post-perovskite CaO₃Pt, +2.25% shear strain between [100] and [010] by LDA -> electron band mass 1.03 m_e
F₂HTl (space group R3̄m, no. 166) by HSE06 -> electron band mass 0.59 m_e